a-InGaO (In:Ga = 1:5), In atom (neighbours O at 2.10, 2.10, 2.15, 2.24, 2.25 and 2.32 Å; nearest metal Ga at 2.92 Å; 4.6 Å from the defect) at interstitial H (charge 0; as H on metal; nearest metals Ga at 2.2 Å, In at 2.8 Å, Ga at 2.8 Å, Ga at 3.0 Å and Ga at 3.1 Å) | HSE06 on r2SCAN geometries (remark: a learned potential made the glass; the structure isn't a minimum in HSE06; this form is never the stable one in HSE06) | local s spin magnetization inside the PAW sphere: 0.001 electrons | p-orbital spin population in the atom's PAW sphere: 0.001 electrons | d component of the site-projected spin magnetisation (PAW sphere): 0.001 electrons
β-gallium(III) oxide (C2/m), Co-on-Ga substitution (CoGa), lowest-energy configuration for each charge state | r2SCAN (remark: the supercell may bias an open shell's anisotropy; not checked against measurements) | dE_f/dε_∥ ((001) biaxial strain, tension positive, charge state -1, E_F = E_VBM): -67 meV/% | rate of change of formation energy with axial tensile strain, stress applied along [100] only, charge -1, electron chemical potential at the valence band maximum: -13 meV/%
YCl3⁺ + C2H4 + 2e⁻ channel in electron ionization of gas-phase YCl3(C2H4) | PBE0-D3(BJ)//ωB97X-D3(BJ) (remark: not checked against measurements) | reaction threshold energy from thermochemistry at 0 K: 11.20 eV
Ta on W's site beside O on Se's site in free-standing monolayer 2H-WSe2 | HSE06 (remark: such sites, shapes and spins missed their lab check) | q_Bader(Ta), charge state -1: 1.81 e | nearest-neighbour O–W distance in charge state -1: 2.06 Å | q_Bader(O), charge state -1: -1.20 e
gaseous VOF2, name: difluorooxovanadium | ωB97M-V without VV10//ωB97X-D3(BJ) | total dipole moment: 0.40 D
gas-phase dissociative ionization e⁻ + EtCOMe → CH3CHC(O)CH3⁺ (rearranged) + H + 2 e⁻, parent molecule: 2-butanone | ωB97M-V//ωB97X-D3(BJ) | reaction threshold energy from thermochemistry at 0 K: 10.72 eV
amorphous In-Ga-Zn-O (In:Ga:Zn = 4:2:3), O atom (bonded to 2 In, 1 Ga and 1 Zn; 2.27 Å from the defect) at an O vacancy (charge +2; the missing O was bonded to 2 In, 1 Ga and 1 Zn; nearest metals Zn at 2.0 Å, In at 2.2 Å, Ga at 2.3 Å, In at 2.6 Å and Zn at 3.1 Å) | HSE06 on r2SCAN geometries (remark: such values missed their lab check; a learned potential made the glass) | ¹⁷O quadrupolar coupling constant C_Q: 3.45 MHz
silyl-transfer reaction TiBr4 + SiH2Cl2 → Ti(SiHCl2)Br3 + HBr in the gas phase | transition-state theory with Eckart tunneling on PBE0-D3(BJ)//ωB97X-D3(BJ) (remark: not checked against measurements) | log₁₀[k_∞(100 °C)/(cm³ molec⁻¹ s⁻¹)]: -38.1 | log₁₀[k_∞(200 °C)/(cm³ molec⁻¹ s⁻¹)]: -33.0 | log₁₀[k_∞(300 °C)/(cm³ molec⁻¹ s⁻¹)]: -29.6 | log₁₀[k_∞(400 °C)/(cm³ molec⁻¹ s⁻¹)]: -27.2
the gas-phase dissociative electron attachment e⁻ + Si2H4 → SiH2⁻ + SiH2, parent molecule: disilene | CCSD(T)//ωB97X-D3(BJ) (remark: not checked against measurements) | reaction threshold energy from thermochemistry at 0 K: 1.49 eV
gas-phase reaction e + TeO(OH)2 → Te(OH)2 + O⁺ + 2e | CCSD(T)//ωB97X-D3(BJ) (remark: not checked against measurements) | reaction threshold energy from thermochemistry at 0 K: 17.72 eV
reaction MoH2Cp2(g) + 4 CH3OH(g) → Mo(s) + 5 C2H4(g) + 4 HCHO(g) | ωB97M-V with measured sublimation enthalpies (remark: this method missed its lab check) | enthalpy of reaction at 298 K: 3.52 eV
AlH3Cl* + TiCl3* -> TiHCl3* + AlH2Cl* on γ-TiAl(110) with Al termination | rev-vdW-DF2 | Al-H bond length in the transition state (breaking bond): 2.17 Å | r(H···Ti) of the newly forming bond in the transition structure: 2.69 Å | imaginary frequency of the transition state (magnitude, rigid slab): 505 cm-1 | q_Bader(ads) at the TS: -2.93 e | ΔZPE‡ (forward): -0.03 eV
adsorbate-free W(110), C atom (in C2H6N; bonded to 3 H and N; one of 2 alike) of the adsorbed product of the step SiMe3* → SiMe2* + Me* (earlier: SiMe3(NMe2) dissociates at its bond to NMe2), at a coverage of 0.88/nm² | r2SCAN ΔSCF on r2SCAN+rVV10 geometries (remark: its lab check passed, but had no case like this; the product may have lower forms) | carbon 1s electron binding energy below the Fermi level after calibration against a single experimental peak: 285.35 eV
monoclinic (P21/c) ZrO2 where Y and Ce occupy 12.5% and 6.25% of the cation sites and compensating vacancies occupy 3.12% of the O sites, zero external stress, random alloy modelled by one Zr26Y4Ce2O62 SQS | r2SCAN+rVV10 (remark: not checked against measurements) | calculated band gap (counting any defect levels): 2.2 eV
wurtzite gallium(III) nitride, Ca-on-Ga substitution next to a H interstitial (Ca_Ga–H_i), M_tot = 1 μ_B at q = +1, M_tot = 0 μ_B at q = 0 | DD-r2SCAN | mass-weighted atomic displacement between the relaxed +1 and 0 charge states: 1.95 amu^½ Å | maximum displacement of any atom between the q = +1 and q = 0 geometries: 0.15 Å
electron-impact dissociative attachment of TeO(OH) gas forming Te(OH) and O⁻ | ωB97M-V//ωB97X-D3(BJ) (remark: not checked against measurements) | reaction threshold energy from thermochemistry at 0 K: 2.22 eV